Computed values

gaseous SbO2Cl⁺, doublet, cation of: chlorodioxoantimony
functional: ωB97X-D3(BJ)
shortest central atom–ligand distance d(Sb–O): 1.764 angstrom
longest center-to-ligand Sb–O distance: 1.917 angstrom
r(Sb-Cl): 2.208 angstrom
minimum Cl-Sb-O angle: 102 degrees
widest Cl–Sb–O angle: 132 degrees
∠O–Sb–O: 126 degrees